formula & system & functional & remark & adsorption energy (negative if bound) [eV] \\
\hline
PH3/Ru(0001), clean surface & associative (non-dissociative) adsorption at 0.99 nm⁻² & RPBE & the same calculation in r2SCAN+rVV10 missed its lab check; at best metastable, as a reacted form is lower in r2SCAN+rVV10 & -1.10 \\